DFT results

compound, symmetry, case, theory, surface energy of the lowest termination of (100) at the B-rich limit [J/m²], work function of the lowest termination of (100) at the B-rich limit [eV]
Ru7B3, "P6_3mc, no. 186", "face: (1 0 0), rich: B", GGA-PBEsol, 2.88, 4.87